First-principles data

amorphous Al₂O₃ with 7.2 OH per 100 Å² of surface, reaction [C4H10O3P]* + Mo(PhEt)2 → [C4H10O3P]Mo(PhEt)* + PhEt (Mo(PhEt)2 = bis(ethylbenzene)molybdenum) at a full inhibitor layer of butylphosphonic acid (bound by BuPO3H2 + OH* → PC4H10O3* + H2O; 5.4 per nm²), less one molecule per cell,, 1.11 nm² cell, gas at 10 Pa by transition-state theory on HSE06-D3(BJ)//r2SCAN+rVV10 (remark: not checked against measurements; crowded by its periodic images; from a constrained structure, not a true saddle; one patch of a glass that a learned potential made; the products lie above the transition state; the reference layer relaxed to a lower form; the separated products may be too high; the slab has a lower form; with estimated vibrations) => common logarithm of the net per-site reaction rate in s⁻¹ at 150 °C, competition from other reactions ignored -22.9
amorphous SiO₂ with 4.1 OH per 100 Å² of surface, reaction Mo(CO)6 → Mo(CO)5* + CO at a full inhibitor layer of (dimethylamino)dimethyl(octyl)silane (bound by SiMe2(nOct)(NMe2) + H* → SiC10H23* + C2H7N; 2.8 per nm²), 1.45 nm² cell, gas at 10 Pa by transition-state theory on rev-vdW-DF2//r2SCAN+rVV10 (remark: not checked against measurements; a higher saddle may lie on the way; an unconfirmed saddle; one patch of a glass that a learned potential made; the separated products may be too high; the slab has a lower form; with estimated vibrations) => common logarithm of the net per-site reaction rate in s⁻¹ at 150 °C, competition from other reactions ignored -31.8, common logarithm of the net per-site reaction rate in s⁻¹ at 250 °C, competition from other reactions ignored -25.8, common logarithm of the net per-site reaction rate in s⁻¹ at 350 °C, competition from other reactions ignored -21.8
bare W(110), reaction HfCl4 → HfCl3* + Cl* at a full inhibitor layer of phenylphosphonic acid (bound by PhPO3H2 → PC6H6O3* + ½ H2; 2.0 per nm²), less one molecule per cell,, 1.48 nm² cell, gas at 10 Pa by transition-state theory on rev-vdW-DF2//r2SCAN+rVV10 (remark: not checked against measurements; other bonds change too; with estimated vibrations) => common logarithm of the net per-site reaction rate in s⁻¹ at 150 °C, competition from other reactions ignored 4.1, common logarithm of the net per-site reaction rate in s⁻¹ at 250 °C, competition from other reactions ignored 3.9, common logarithm of the net per-site reaction rate in s⁻¹ at 350 °C, competition from other reactions ignored 3.6
a-HfO₂ with 6.7 F/nm², reaction F* + Hf(NEtMe)4 → NEtMe* + HfF(NEtMe)3 (Hf(NEtMe)4 = tetrakis(ethylmethylamido)hafnium), 1.19 nm² cell, gas at 10 Pa by transition-state theory on rev-vdW-DF2//r2SCAN+rVV10 (remark: this method missed its lab check on sticking probabilities; a higher saddle may lie on the way; crowded by its periodic images; one patch of a glass that a learned potential made; the product can fall back, so it assumes a further step that takes 1 s; the slab has a lower form) => common logarithm of the net per-site reaction rate in s⁻¹ at 150 °C, competition from other reactions ignored 1.2, common logarithm of the net per-site reaction rate in s⁻¹ at 250 °C, competition from other reactions ignored 4.0, common logarithm of the net per-site reaction rate in s⁻¹ at 350 °C, competition from other reactions ignored 3.4, common logarithm of the net per-site reaction rate in s⁻¹ at 450 °C, competition from other reactions ignored 1.9
TiN(111):NH (one NH in each N site of the next layer to grow), reaction MoF6 → MoF5* + F*, 0.93 nm² cell, gas at 10 Pa by transition-state theory on rev-vdW-DF2//r2SCAN+rVV10 (remark: this method missed its lab check on sticking probabilities; a structure isn't fully relaxed; crowded by its periodic images; the adsorbed molecule is an ion; the product can fall back, so it assumes a further step that takes 1 s) => common logarithm of the net per-site reaction rate in s⁻¹ at 150 °C, competition from other reactions ignored -9.3, common logarithm of the net per-site reaction rate in s⁻¹ at 250 °C, competition from other reactions ignored -7.6, common logarithm of the net per-site reaction rate in s⁻¹ at 350 °C, competition from other reactions ignored -6.4, common logarithm of the net per-site reaction rate in s⁻¹ at 450 °C, competition from other reactions ignored -5.9
bare Cu(111), reaction [C4H3S]* + HfCp(NMe2)3 → NMe2* + [C4H3S]Hf(C5H5)(NMe2)2* (HfCp(NMe2)3 = (cyclopentadienyl)tris(dimethylamido)hafnium) at a full inhibitor layer of thiophene (bound by thiophene → C4H3S* + ½ H2; 4.7 per nm²), less one molecule per cell,, 1.48 nm² cell, gas at 10 Pa by transition-state theory on optB88-vdW//r2SCAN+rVV10 (remark: not checked against measurements; from a constrained structure, not a true saddle; the final products' energy is unknown; with estimated vibrations) => common logarithm of the net per-site reaction rate in s⁻¹ at 150 °C, competition from other reactions ignored -22.2, common logarithm of the net per-site reaction rate in s⁻¹ at 250 °C, competition from other reactions ignored -18.4, common logarithm of the net per-site reaction rate in s⁻¹ at 350 °C, competition from other reactions ignored -15.9
OH-covered wurtzite CoO(0001) (5.7 bridging OH/nm²) as a model for the native oxide on Co, reaction O-H* + MoO2Cl2 → O-MoO2Cl* + HCl at a full inhibitor layer of acetylacetone (enol) (bound by Hacac + OH* → C5H7O2* + H2O; 2.8 per nm²), 1.40 nm² cell, gas at 10 Pa by transition-state theory on rev-vdW-DF2//r2SCAN+rVV10 (remark: not checked against measurements; from a constrained structure, not a true saddle; the top may be a constrained point on the way into the layer; the true top may be higher; this method nearly closes the oxide's gap; with estimated vibrations) => common logarithm of the net per-site reaction rate in s⁻¹ at 250 °C, competition from other reactions ignored -3.9, common logarithm of the net per-site reaction rate in s⁻¹ at 400 °C, competition from other reactions ignored -0.3, common logarithm of the net per-site reaction rate in s⁻¹ at 550 °C, competition from other reactions ignored 1.8
amorphous MoO₃ with 4.1 OH/nm² (model of the native oxide on Mo), reaction [C6H6N]* + Ru(EtCp)2 → EtCp* + [C6H6N]Ru(EtCp) (Ru(EtCp)2 = bis(ethylcyclopentadienyl)ruthenium) at a full inhibitor layer of aniline (bound by aniline + OH* → C6H6N* + H2O; 2.7 per nm²), 1.46 nm² cell, gas at 10 Pa by transition-state theory on rev-vdW-DF2//r2SCAN+rVV10 (remark: not checked against measurements; a structure isn't fully relaxed; from a constrained structure, not a true saddle; one patch of a glass that a learned potential made; the product can fall back, so it assumes a further step that takes 1 s; with estimated vibrations) => common logarithm of the net per-site reaction rate in s⁻¹ at 150 °C, competition from other reactions ignored -26.6, common logarithm of the net per-site reaction rate in s⁻¹ at 250 °C, competition from other reactions ignored -21.2, common logarithm of the net per-site reaction rate in s⁻¹ at 350 °C, competition from other reactions ignored -17.3
clean Ru(0001), reaction Ru-[C4H10Si]* + HfCl4 → Ru-HfCl3* + [C4H10Si]Cl at a full inhibitor layer of butylsilane (bound by SiH3(nBu) → SiC4H10* + H2; 6.3 per nm²), 1.57 nm² cell, gas at 10 Pa by transition-state theory on optB88-vdW//r2SCAN+rVV10 (remark: not checked against measurements; from a constrained structure, not a true saddle; the final products' energy is unknown; the reference layer relaxed to a lower form; with estimated vibrations) => common logarithm of the net per-site reaction rate in s⁻¹ at 150 °C, competition from other reactions ignored -58.3, common logarithm of the net per-site reaction rate in s⁻¹ at 250 °C, competition from other reactions ignored -47.3, common logarithm of the net per-site reaction rate in s⁻¹ at 350 °C, competition from other reactions ignored -39.8
amorphous Si3N4 with 4.3 NH2 and 4.3 NH per nm², reaction N-H* + Hf(NMe2)4 → N-Hf(NMe2)3* + HNMe2 (Hf(NMe2)4 = tetrakis(dimethylamido)hafnium) at a full inhibitor layer of pinacolborane (bound by HBpin + H* → BC6H12O2* + H2; 1.7 per nm²), less one molecule per cell,, 1.16 nm² cell, gas at 10 Pa by transition-state theory on HSE06-D3(BJ)//r2SCAN+rVV10 (remark: not checked against measurements; crowded by its periodic images; its edge-sharing tetrahedra may be unusually reactive; one patch of a glass that a learned potential made; the slab has a lower form; with estimated vibrations) => common logarithm of the net per-site reaction rate in s⁻¹ at 150 °C, competition from other reactions ignored 4.0, common logarithm of the net per-site reaction rate in s⁻¹ at 250 °C, competition from other reactions ignored 2.2, common logarithm of the net per-site reaction rate in s⁻¹ at 350 °C, competition from other reactions ignored 0.6
clean Ir(111), reaction Ru(EtCp)2 → C14H17Ru* + H* (by C-H scission; Ru(EtCp)2 = bis(ethylcyclopentadienyl)ruthenium) at a full inhibitor layer of (dimethylamino)trimethylsilane (bound by SiMe3(NMe2) → SiC5H14N* + ½ H2; 1.9 per nm²), 1.59 nm² cell, gas at 10 Pa by transition-state theory on rev-vdW-DF2//r2SCAN+rVV10 (remark: not checked against measurements; assumes that the H is carried off; with estimated vibrations) => common logarithm of the net per-site reaction rate in s⁻¹ at 150 °C, competition from other reactions ignored -10.2, common logarithm of the net per-site reaction rate in s⁻¹ at 250 °C, competition from other reactions ignored -8.7, common logarithm of the net per-site reaction rate in s⁻¹ at 350 °C, competition from other reactions ignored -7.6